compound	symmetry	system	method	result
CuFeS2	C2	-	PBEsol+DMFT	maximum long-time d-shell magnetic moment in the paramagnetic phase 1.301 μB; largest instantaneous d-shell magnetic moment 2.178 μB; mass enhancement m*/m 2.091
TiIrAl₂	Cmmm, #65	-	PBEsol+DMFT	maximum long-time d-shell magnetic moment in the paramagnetic phase 0.391 μB; largest instantaneous d-shell magnetic moment 1.671 μB; mass enhancement m*/m 1.292
Sr₂CuO₃	Immm, #71	-1% equibiaxial strain in (010)	PBEsol+DMFT	maximum long-time d-shell magnetic moment in the paramagnetic phase 0.128 μB; largest instantaneous d-shell magnetic moment 0.756 μB; mass enhancement m*/m 1.558
ZrNi₂Ag₃	P6/mmm, #191	-	PBEsol+DMFT	maximum long-time d-shell magnetic moment in the paramagnetic phase 0.090 μB; largest instantaneous d-shell magnetic moment 1.010 μB; mass enhancement m*/m 1.259
Sc₂HfNbO	P4/mmm, #123	-	PBEsol+DMFT	maximum long-time d-shell magnetic moment in the paramagnetic phase 0.211 μB; largest instantaneous d-shell magnetic moment 1.805 μB; mass enhancement m*/m 1.084
NiV	Pm3̄m, #221	-	PBEsol+DMFT	maximum long-time d-shell magnetic moment in the paramagnetic phase 0.984 μB; largest instantaneous d-shell magnetic moment 2.162 μB; mass enhancement m*/m 1.915
WCrB₂	Amm2, #38	-	PBEsol+DMFT	maximum long-time d-shell magnetic moment in the paramagnetic phase 0.314 μB; largest instantaneous d-shell magnetic moment 1.899 μB; mass enhancement m*/m 1.223
fluorite-type CrO₂	-	-	PBEsol+DMFT	maximum long-time d-shell magnetic moment in the paramagnetic phase 2.067 μB; largest instantaneous d-shell magnetic moment 2.392 μB